DFT results

formula	symmetry	functional	remark	result
Cd3SSeTe	Cm	DFT-PBEsol	-	hole mass (harmonic mean over directions) 0.148 m_e; shear modulus (Hill average) 15.55 GPa; Young's modulus (Hill average) 42.31 GPa; Poisson's ratio (Hill average) 0.361; longitudinal speed of sound in a polycrystal 3.586 km/s
InN2Sc	P2/m	MGGAC	doubtful	hole mass (harmonic mean over directions) 0.654 m_e
Ga2Na2Se3Te	C2	DFT (r2SCAN)	-	hole mass (harmonic mean over directions) 0.508 m_e
F8MgNb2O2	C2/m	r2SCAN+D3(BJ)	doubtful	hole mass (harmonic mean over directions) 5.638 m_e
I6LiNaSn2	R3	DFT (LDA)	-	hole mass (harmonic mean over directions) 0.386 m_e
CdI6Pb2	P-31m	rev-vdW-DF2	-	hole mass (harmonic mean over directions) 0.696 m_e; shear modulus (Hill average) 6.25 GPa; Young's modulus (Hill average) 16.39 GPa; elastic constant C11 28.50 GPa; elastic constant C12 9.99 GPa
Cd3Hg3S4Se2	Cm	MS1	-	hole mass (harmonic mean over directions) 0.143 m_e
Ge2LaNbO6	R3	rVV10	-	hole mass (harmonic mean over directions) 1.599 m_e